{"formula": "ordered In₀.₅Ga₀.₂₅Al₀.₂₅N", "sg": "Pm, no. 6", "xc": "HSE06@PBE", "calculated electronic band gap [eV]": 1.84}
{"formula": "yttrium niobate", "sg": "P2/c, no. 13", "case": "(001) facet, slab thickness = 10.5 Å", "xc": "DFT (PBEsol)", "EA [eV]": 3.73}
{"formula": "Hf₂ZrS₂Se₄", "sg": "Cm, no. 8", "case": "two-dimensional structure, 1L nanosheet", "xc": "PBE+D3(BJ)", "nearest-neighbor distance averaged over all atoms [Å]": 2.599, "distance between the outermost atomic planes [Å]": 3.227, "lattice parameter a [Å]": 3.702, "length of lattice vector b [Å]": 19.20}
{"formula": "chalcopyrite lithium gallium telluride", "xc": "DFT (LDA)", "remark": "doubtful: it includes the strain energy of another functional's geometry", "ΔHf [eV per atom]": -0.58}